e + CH2SH → H + HSCH+ + 2e (dissociative ionization, gas phase), parent molecule: sulfanylmethyl radical | CCSD(T)//ωB97X-D3(BJ) (remark: not checked against measurements) | thermochemical threshold at 0 K: 12.37 eV
amorphous Ta2O5 surface with an OH density of 4.7 nm⁻², bis(cyclopentadienyl)dimethylhafnium adsorbed, 1.27 nm² cell, gas at 10 Pa | transition-state theory on HSE06-D3(BJ)//r²SCAN+rVV10 (remark: not checked against measurements; one patch of a glass that a learned potential made; the slab has a lower form) | common logarithm of the fraction of sites occupied by the intact molecule at equilibrium at 250 °C, disregarding reactions: -0.7
hexafluoroacetylacetone (enol) adsorbed on amorphous SiO2 with 2.1 OSiMe3 and 2.1 OH per nm², coverage 0.69 per nm², intact | r²SCAN+rVV10 (remark: one small patch, and a learned potential made the glass; the surface is metastable, as it has a lower form) | total Bader charge summed over the adsorbate atoms, net of nuclear charge: -0.05 e | shift in the local vacuum level above the surface upon adsorption: 0.11 eV
gas-phase dissociative electron attachment e⁻ + Al(SiMe3)Cl2 → Al(SiMe3)Cl + Cl⁻ | ωB97M-V//ωB97X-D3(BJ) (remark: not checked against measurements) | thermochemical threshold at 0 K: 1.48 eV